Simulation summary

## SrMg2N2 (space group P-3m1)
DFT (r2SCAN) results
phonon free energy at 50 K: 60 meV per atom
phonon free energy at 100 K: 58 meV per atom
phonon free energy at 200 K: 50 meV per atom
phonon free energy at 298 K: 33 meV per atom
phonon free energy at 600 K: -55 meV per atom
phonon free energy at 1000 K: -229 meV per atom

## KCdCl3 (space group Pnma)
r²SCAN+rVV10 results
phonon free energy at 50 K: 24 meV per atom
phonon free energy at 100 K: 19 meV per atom
phonon free energy at 200 K: -5 meV per atom
phonon free energy at 298 K: -40 meV per atom
phonon free energy at 600 K: -191 meV per atom
phonon free energy at 1000 K: -451 meV per atom

## Be2SeS (space group I-42d)
DFT (r2SCAN) results
phonon free energy at 50 K: 68 meV per atom
phonon free energy at 100 K: 66 meV per atom
phonon free energy at 200 K: 59 meV per atom
phonon free energy at 298 K: 44 meV per atom
phonon free energy at 600 K: -38 meV per atom
phonon free energy at 1000 K: -202 meV per atom

## Na2Ta4O11 (space group R-3c)
DFT (r2SCAN) results
phonon free energy at 50 K: 66 meV per atom
phonon free energy at 100 K: 64 meV per atom
phonon free energy at 200 K: 53 meV per atom
phonon free energy at 298 K: 35 meV per atom
phonon free energy at 600 K: -56 meV per atom
phonon free energy at 1000 K: -232 meV per atom

## Bi₄Ir₆O₁₉ (space group I23)
DFT (r2SCAN) results
phonon free energy at 50 K: 62 meV per atom
phonon free energy at 100 K: 59 meV per atom
phonon free energy at 200 K: 46 meV per atom
phonon free energy at 298 K: 26 meV per atom
phonon free energy at 600 K: -73 meV per atom
phonon free energy at 1000 K: -259 meV per atom

## ScSbO4 (space group P21/c)
DFT (r2SCAN) results
phonon free energy at 50 K: 73 meV per atom
phonon free energy at 100 K: 72 meV per atom
phonon free energy at 200 K: 66 meV per atom
phonon free energy at 298 K: 52 meV per atom
phonon free energy at 600 K: -24 meV per atom
phonon free energy at 1000 K: -180 meV per atom

## Ni3S2 (space group R32)
DFT (r2SCAN) results
phonon free energy at 50 K: 44 meV per atom
phonon free energy at 100 K: 43 meV per atom
phonon free energy at 200 K: 31 meV per atom
phonon free energy at 298 K: 10 meV per atom
phonon free energy at 600 K: -96 meV per atom
phonon free energy at 1000 K: -294 meV per atom

## Zn₂AlCr₃Se₈ (space group R-3m)
DFT (r2SCAN) results
phonon free energy at 50 K: 33 meV per atom
phonon free energy at 100 K: 30 meV per atom
phonon free energy at 200 K: 13 meV per atom
phonon free energy at 298 K: -15 meV per atom
phonon free energy at 600 K: -142 meV per atom
phonon free energy at 1000 K: -371 meV per atom

## Y₂O₂(CN₂) (space group P-3m1)
DFT (r2SCAN) results
phonon free energy at 50 K: 86 meV per atom
phonon free energy at 100 K: 85 meV per atom
phonon free energy at 200 K: 77 meV per atom
phonon free energy at 298 K: 61 meV per atom
phonon free energy at 600 K: -19 meV per atom
phonon free energy at 1000 K: -178 meV per atom

## Cs4CdNi3F12 (space group R-3m)
r²SCAN+U results
phonon free energy at 50 K: 38 meV per atom
phonon free energy at 100 K: 35 meV per atom
phonon free energy at 200 K: 17 meV per atom
phonon free energy at 298 K: -10 meV per atom
phonon free energy at 600 K: -135 meV per atom
phonon free energy at 1000 K: -360 meV per atom

## AgIn4AlSe8 (space group P-42m)
r²SCAN+rVV10 results
phonon free energy at 50 K: 25 meV per atom
phonon free energy at 100 K: 19 meV per atom
phonon free energy at 200 K: -6 meV per atom
phonon free energy at 298 K: -42 meV per atom
phonon free energy at 600 K: -197 meV per atom
phonon free energy at 1000 K: -461 meV per atom

## filled skutterudite EuFe₄Sb₁₂
DFT (r2SCAN) results
phonon free energy at 50 K: 26 meV per atom
phonon free energy at 100 K: 22 meV per atom
phonon free energy at 200 K: -1 meV per atom
phonon free energy at 298 K: -34 meV per atom
phonon free energy at 600 K: -179 meV per atom
phonon free energy at 1000 K: -432 meV per atom

## Mg₂Pt (space group I4/mcm)
DFT (r2SCAN) results
phonon free energy at 50 K: 33 meV per atom
phonon free energy at 100 K: 30 meV per atom
phonon free energy at 200 K: 12 meV per atom
phonon free energy at 298 K: -16 meV per atom
phonon free energy at 600 K: -146 meV per atom
phonon free energy at 1000 K: -377 meV per atom

## Cs₂SeCl₆ (space group Fm-3m)
r²SCAN+rVV10 results
phonon free energy at 50 K: 24 meV per atom
phonon free energy at 100 K: 17 meV per atom
phonon free energy at 200 K: -9 meV per atom
phonon free energy at 298 K: -46 meV per atom
phonon free energy at 600 K: -204 meV per atom
phonon free energy at 1000 K: -472 meV per atom

## CaAl₆(SO₄)₄(OH)₁₂ (space group R-3m)
r²SCAN+rVV10 results
phonon free energy at 50 K: 149 meV per atom
phonon free energy at 100 K: 148 meV per atom
phonon free energy at 200 K: 144 meV per atom
phonon free energy at 298 K: 134 meV per atom
phonon free energy at 600 K: 79 meV per atom
phonon free energy at 1000 K: -39 meV per atom

## FeSn2(BO3)2 (space group C2/m)
r²SCAN+U+rVV10 results
phonon free energy at 50 K: 85 meV per atom
phonon free energy at 100 K: 83 meV per atom
phonon free energy at 200 K: 72 meV per atom
phonon free energy at 298 K: 55 meV per atom
phonon free energy at 600 K: -32 meV per atom
phonon free energy at 1000 K: -198 meV per atom

## YCrO3 (space group Pnma)
r²SCAN+U results
phonon free energy at 50 K: 69 meV per atom
phonon free energy at 100 K: 68 meV per atom
phonon free energy at 200 K: 61 meV per atom
phonon free energy at 298 K: 47 meV per atom
phonon free energy at 600 K: -32 meV per atom
phonon free energy at 1000 K: -192 meV per atom

## KMgH3 (space group Pm-3m)
DFT (r2SCAN) results
phonon free energy at 50 K: 111 meV per atom
phonon free energy at 100 K: 110 meV per atom
phonon free energy at 200 K: 103 meV per atom
phonon free energy at 298 K: 91 meV per atom
phonon free energy at 600 K: 27 meV per atom
phonon free energy at 1000 K: -106 meV per atom

## beta-HgCrO₄
DFT (r2SCAN) results
phonon free energy at 50 K: 66 meV per atom
phonon free energy at 100 K: 62 meV per atom
phonon free energy at 200 K: 47 meV per atom
phonon free energy at 298 K: 24 meV per atom
phonon free energy at 600 K: -83 meV per atom
phonon free energy at 1000 K: -278 meV per atom

## Ca₂ZnMoO₆ (space group P2₁/c)
DFT (r2SCAN) results
phonon free energy at 50 K: 62 meV per atom
phonon free energy at 100 K: 60 meV per atom
phonon free energy at 200 K: 51 meV per atom
phonon free energy at 298 K: 34 meV per atom
phonon free energy at 600 K: -56 meV per atom
phonon free energy at 1000 K: -230 meV per atom

## Cu₃NbSe₂S₂ (space group Cmm2)
DFT (r2SCAN) results
phonon free energy at 50 K: 34 meV per atom
phonon free energy at 100 K: 30 meV per atom
phonon free energy at 200 K: 11 meV per atom
phonon free energy at 298 K: -18 meV per atom
phonon free energy at 600 K: -150 meV per atom
phonon free energy at 1000 K: -384 meV per atom

## GaAl3O6 (space group P-1)
DFT (r2SCAN) results
phonon free energy at 50 K: 88 meV per atom
phonon free energy at 100 K: 87 meV per atom
phonon free energy at 200 K: 83 meV per atom
phonon free energy at 298 K: 73 meV per atom
phonon free energy at 600 K: 11 meV per atom
phonon free energy at 1000 K: -124 meV per atom

## SiP₂O₇ (space group P2₁/c)
DFT (r2SCAN) results
phonon free energy at 50 K: 109 meV per atom
phonon free energy at 100 K: 109 meV per atom
phonon free energy at 200 K: 105 meV per atom
phonon free energy at 298 K: 96 meV per atom
phonon free energy at 600 K: 42 meV per atom
phonon free energy at 1000 K: -80 meV per atom

## half-Heusler ZrRuTe
DFT (r2SCAN) results
phonon free energy at 50 K: 31 meV per atom
phonon free energy at 100 K: 28 meV per atom
phonon free energy at 200 K: 10 meV per atom
phonon free energy at 298 K: -18 meV per atom
phonon free energy at 600 K: -148 meV per atom
phonon free energy at 1000 K: -380 meV per atom

## Co₇O₂(AsO₆)(AsO₄) (space group Imma)
r²SCAN+U results
phonon free energy at 50 K: 67 meV per atom
phonon free energy at 100 K: 66 meV per atom
phonon free energy at 200 K: 58 meV per atom
phonon free energy at 298 K: 43 meV per atom
phonon free energy at 600 K: -41 meV per atom
phonon free energy at 1000 K: -207 meV per atom

## Ba₂(C₃O₃N₃)(OCN) (space group P-1)
DFT (r2SCAN) results
phonon free energy at 50 K: 114 meV per atom
phonon free energy at 100 K: 112 meV per atom
phonon free energy at 200 K: 101 meV per atom
phonon free energy at 298 K: 85 meV per atom
phonon free energy at 600 K: 6 meV per atom
phonon free energy at 1000 K: -146 meV per atom

## NiGa₂O₄ (space group P4₁22)
r²SCAN+U results
phonon free energy at 50 K: 71 meV per atom
phonon free energy at 100 K: 70 meV per atom
phonon free energy at 200 K: 64 meV per atom
phonon free energy at 298 K: 50 meV per atom
phonon free energy at 600 K: -27 meV per atom
phonon free energy at 1000 K: -183 meV per atom

## Li(O₂)₄ (space group R-3m)
r²SCAN+rVV10 results
phonon free energy at 50 K: 69 meV per atom
phonon free energy at 100 K: 66 meV per atom
phonon free energy at 200 K: 51 meV per atom
phonon free energy at 298 K: 28 meV per atom
phonon free energy at 600 K: -80 meV per atom
phonon free energy at 1000 K: -278 meV per atom

## Hf(SO₄)₂ (space group Pnma)
DFT (r2SCAN) results
phonon free energy at 50 K: 98 meV per atom
phonon free energy at 100 K: 96 meV per atom
phonon free energy at 200 K: 88 meV per atom
phonon free energy at 298 K: 74 meV per atom
phonon free energy at 600 K: 1 meV per atom
phonon free energy at 1000 K: -146 meV per atom

## CN (space group Pnnm)
DFT (r2SCAN) results
phonon free energy at 50 K: 166 meV per atom
phonon free energy at 100 K: 166 meV per atom
phonon free energy at 200 K: 165 meV per atom
phonon free energy at 298 K: 163 meV per atom
phonon free energy at 600 K: 137 meV per atom
phonon free energy at 1000 K: 63 meV per atom

## Sr3Bi2 (space group R-3)
r²SCAN+rVV10 results
phonon free energy at 50 K: 14 meV per atom
phonon free energy at 100 K: 5 meV per atom
phonon free energy at 200 K: -29 meV per atom
phonon free energy at 298 K: -74 meV per atom
phonon free energy at 600 K: -258 meV per atom
phonon free energy at 1000 K: -563 meV per atom

## BaNb₂N₄ (space group Cc)
DFT (r2SCAN) results
phonon free energy at 50 K: 67 meV per atom
phonon free energy at 100 K: 64 meV per atom
phonon free energy at 200 K: 51 meV per atom
phonon free energy at 298 K: 31 meV per atom
phonon free energy at 600 K: -66 meV per atom
phonon free energy at 1000 K: -250 meV per atom